Computed values

Crystal	Case	Functional	Remark	Result
SiH$_{3}$CH$_{3}$* → CH$_{3}$* + SiH$_{3}$* on C54-TiSi$_{2}$(111) (Si-terminated) with 5.9 I/nm² preadsorbed	supercell area of 1.36 nm²	rev-vdW-DF2	not checked against measurements; the surface itself rearranges; the layer has a lower arrangement that the search missed	reaction energy (each species adsorbed separately) 0.11 eV
ZnF$_{2}$(110) with an extra ZnF$_{2}$ formula unit	ligand transfer F* + AlCl(CH3)2 → CH3* + AlFCl(CH3), which hands CH3 to the added Zn atom (originally bonded to 5 F), 1.65 nm² supercell	r2SCAN+rVV10	not checked against measurements; a surface atom is also pulled from its site	reaction energy (from the separated reactants to the separated products) -0.60 eV; reaction energy (from the separated reactants to the adsorbed products, before desorption) -2.76 eV; desorption energy of the gaseous product 2.17 eV